First-principles data

When the monoclinic Cd1 Cu2 Ge1 S1 Te3(010) surface (space group Cm) is calculated with r2SCAN meta-GGA, the surface energy per unit area is 0.46 J/m2. We ran r2SCAN meta-GGA on the tetragonal Cd7 Hg16 Mg8 S32 Sr1(114) surface (space group I-42m) (remark: perhaps lowered by a distortion) and found that its surface energy per unit area is 0.43 J/m2. We ran HSE06+D3 on gamma-gallium selenide (space group R3m) and found that its total magnetic moment per atom is 0.00 μB/atom. When rhombohedral tricalcium uranate (Ca3UO6) (space group R-3) is calculated with HSE06 hybrid DFT, the heat of formation is -3.30 eV/atom. In the lab, Ca3UO6 (phase not stated) shows a formation enthalpy of -3305.4 kJ/mol, or -3.4258 eV/atom (298.15 K, solution calorimetry). We ran r²SCAN+rVV10 on hexagonal In1 La1 Ni1 (space group P-62m) and found that its total magnetic moment per atom is 0.00 μB/atom. We ran r²SCAN+rVV10 on Th3Sb4 (space group I-43d) and found that its heat of formation is -1.11 eV/atom. We ran r2SCAN meta-GGA on YCo3Ni2 (space group P6/mmm) and found that its total magnetic moment per atom is 0.96 μB/atom. We ran HSEsol on wurtzite-derived Zn3WN4 and found that its theoretical minimum direct band gap is 4.13 eV, its volumetric mass density is 7.56 g/cm3 and its decomposition energy ΔE_d (compound minus competing phases) is -130 meV/atom. We ran r²SCANh on monoclinic Bi3 O28 V1 Y12 (space group C2/m) (non-spin-polarized) and found that its heat of formation is -3.11 eV/atom. When monoclinic tin(IV) bromide (SnBr4) (space group P2_1/c) is calculated with r²SCAN+rVV10, the volumetric mass density is 4.11 g/cm3, the decomposition energy ΔE_d (compound minus competing phases) is -156 meV/atom and the atomization energy per atom is 2.62 eV/atom. Experiment gives SnBr4 (P21/c) a density of 3.7 g/cm³ (298 K) and a cohesive energy of 2.28 eV per atom (heats of formation). We ran r2SCAN meta-GGA on tetragonal Al8 Ga1 (space group I4/mmm) and found that its contribution of {001} to the surface area of the equilibrium crystal shape (ECS) is 5 %. We ran r2SCAN meta-GGA on hexagonal Ba4 Ir2 O9 (space group P-62m) (remark: the magnetic order is undecided) and found that its largest local moment is 0.87 Bohr magnetons, its magnetization is 0.00 T and its energy change from FM to the most stable non-FM ordering is -1 meV per magnetic atom.